Simulation summary

* borosilicate glass with an atomic ratio B:Si = 4:15 (modeled as Si30B8O72), reaction B-O + H2 → B-H + H-O of one molecule with one B-O bond, site selected for a low-lying product state, B–O distance 1.38 Å, first shell of 3 O for the attacked B and 2 B for the leaving O, B–O–B = 130°: transition-state theory on r2SCAN+rVV10 (remark: not checked against measurements; the glass is a bond-switching model; no tunnelling or back reaction) log₁₀ A (pre-exponential factor A in s⁻¹, with zero-point correction, 900 °C) 8.5
* amorphous SiOₓ with x = 1.5 (modelled as Si44O66), reaction Si-Si + HCl → Si-Cl + H-Si of one molecule with one Si-Si bond, at one 2.31 Å bond picked as typical, with the attacked Si bonded to 1 O and 3 Si, and the leaving Si to 3 O and 1 Si at angles of 105°, 111° and 116° to the bond: transition-state theory on r2SCAN+rVV10 (remark: not checked against measurements; the glass is a bond-switching model; other bonds change too; no tunnelling or back reaction) log₁₀ A (pre-exponential factor A in s⁻¹, with zero-point correction, 900 °C) 13.0
* amorphous SiBCN (hydrogen content 8 at.%, cell composition Si28B24N54C8H10), reaction B-N + CH3OH → B-OCH3 + H-N of one molecule with one B-N bond, attack on B bonded to 2 N and 1 C at one representative 1.44 Å bond, displacing N bonded to 2 B and 1 Si at 117° and 121° to the breaking bond: transition-state theory on r2SCAN+rVV10 (remark: not checked against measurements; the glass is a bond-switching model; other bonds change too; the attacked bond doesn't fully break; no tunnelling or back reaction) log₁₀ A (pre-exponential factor A in s⁻¹, with zero-point correction, 25 °C) 13.6, log₁₀ A (pre-exponential factor A in s⁻¹, with zero-point correction, 400 °C) 12.6, log₁₀ A (pre-exponential factor A in s⁻¹, with zero-point correction, 900 °C) 12.3
* a-GeSe, reaction Ge-Ge + HCl → Ge-Cl + H-Ge of one molecule with one Ge-Ge bond, at one 2.52 Å bond picked as typical, with the attacked Ge bonded to 4 Ge, and the leaving Ge to 2 Se and 2 Ge at angles of 85°, 114° and 120° to the bond: transition-state theory on r2SCAN+rVV10 (remark: not checked against measurements; a learned potential made the glass; other bonds change too; no tunnelling or back reaction) log₁₀ A (pre-exponential factor A in s⁻¹, with zero-point correction, 25 °C) 14.4, log₁₀ of the elementary-step rate constant in s⁻¹ once the molecule has reached the bond, at 400 °C 3.7, log₁₀ k_eff (effective rate per bond in s⁻¹, equilibrium with 1 bar gas, 400 °C) -8.2, log₁₀ A (pre-exponential factor A in s⁻¹, with zero-point correction, 400 °C) 13.7, log₁₀ of the elementary-step rate constant in s⁻¹ once the molecule has reached the bond, at 900 °C 7.8, log₁₀ k_eff (effective rate per bond in s⁻¹, equilibrium with 1 bar gas, 900 °C) -2.1
* a-Hf2Si2O5N2, reaction Hf-O + NH3 → Hf-NH2 + H-O of one molecule with one Hf-O bond, at one 1.89 Å bond picked as typical, with the attacked Hf bonded to 3 O and 2 N, and the leaving O to 1 Si and 1 Hf at an angle of 157° to the bond: transition-state theory on r2SCAN+rVV10 (remark: not checked against measurements; a learned potential made the glass; the attacked bond doesn't fully break; no tunnelling or back reaction) log₁₀ A (pre-exponential factor A in s⁻¹, with zero-point correction, 25 °C) 13.7, log₁₀ A (pre-exponential factor A in s⁻¹, with zero-point correction, 400 °C) 13.2, log₁₀ A (pre-exponential factor A in s⁻¹, with zero-point correction, 900 °C) 13.0
* amorphous hydrogenated silicon-rich nitride (SiN:H) with 13 atomic percent hydrogen (simulation cell Si52N56H16), reaction Si-Si + HCl → Si-Cl + H-Si of one molecule with one Si-Si bond, at one 2.43 Å bond picked for a low transition state, with the attacked Si bonded to 1 H, 2 N and 1 Si, and the leaving Si to 3 N and 1 Si at angles of 91°, 98° and 145° to the bond: transition-state theory on r2SCAN+rVV10 (remark: not checked against measurements; the glass is a bond-switching model; no tunnelling or back reaction) log₁₀ A (pre-exponential factor A in s⁻¹, with zero-point correction, 25 °C) 13.7, log₁₀ of the elementary-step rate constant in s⁻¹ once the molecule has reached the bond, at 400 °C 3.8, log₁₀ k_eff (effective rate per bond in s⁻¹, equilibrium with 1 bar gas, 400 °C) -0.3, log₁₀ A (pre-exponential factor A in s⁻¹, with zero-point correction, 400 °C) 13.1, log₁₀ of the elementary-step rate constant in s⁻¹ once the molecule has reached the bond, at 900 °C 7.6, log₁₀ k_eff (effective rate per bond in s⁻¹, equilibrium with 1 bar gas, 900 °C) 2.3
* amorphous SiOCN (hydrogen content 11 at.%, cell composition Si40O40N18C10H14), reaction Si-C + H2S → Si-SH + H-C of one molecule with one Si-C bond, for one 1.88 Å bond taken as typical, with C (coordinated to 2 H and 2 Si, at 106°, 106° and 129° to the bond) displaced from the attacked Si (coordinated to 2 O, 1 N and 1 C): transition-state theory on r2SCAN+rVV10 (remark: not checked against measurements; the glass is a bond-switching model; no tunnelling or back reaction) log₁₀ A (pre-exponential factor A in s⁻¹, with zero-point correction, 900 °C) 13.4
* non-crystalline SiO2 with 1 mol of OH per 6 mol of Si (simulation cell Si36O75H6), reaction Si-OH + H2S → Si-SH + H2O of one molecule with one Si-OH bond, at one Si–O–H site with a 118° angle, chosen for a low-energy product, scissile bond 1.62 Å, 4 O on the attacked Si, 1 H and 1 Si on the leaving O: transition-state theory on r2SCAN+rVV10 (remark: not checked against measurements; the glass is a bond-switching model; no tunnelling or back reaction) log₁₀ A (pre-exponential factor A in s⁻¹, with zero-point correction, 25 °C) 11.7, log₁₀ of the elementary-step rate constant in s⁻¹ once the molecule has reached the bond, at 400 °C -4.5, log₁₀ k_eff (effective rate per bond in s⁻¹, equilibrium with 1 bar gas, 400 °C) -6.7, log₁₀ A (pre-exponential factor A in s⁻¹, with zero-point correction, 400 °C) 11.3, log₁₀ of the elementary-step rate constant in s⁻¹ once the molecule has reached the bond, at 900 °C 2.1, log₁₀ k_eff (effective rate per bond in s⁻¹, equilibrium with 1 bar gas, 900 °C) -1.8